## CaMnGe (P4/nmm), at 300 kelvin
DFT-r2SCAN results
frequency below which heat is carried in 100 nm grains (50%): 93 cm-1
frequency below which heat is carried in 100 nm grains (90%): 180 cm-1

## Y6UO12 (R-3), at 300 kelvin
DFT-r2SCAN results
frequency below which heat is carried in 100 nm grains (50%): 71 cm-1
frequency below which heat is carried in 100 nm grains (90%): 255 cm-1